Computed values

Calculations on orthorhombic Gd3SbO7 (Cmcm) with MACE-MPA-0 (machine-learned potential) yield a volume of 14.0 A^3/atom.